Calculated properties

Be3P4SeSn2 in I-4m2, #119 / r2SCAN meta-GGA / cell volume per atom: 19.5 Å³ per atom
Cu2MnO8Ti2 in C2/m, #12 / r2SCAN+U / cell volume per atom: 10.7 Å³ per atom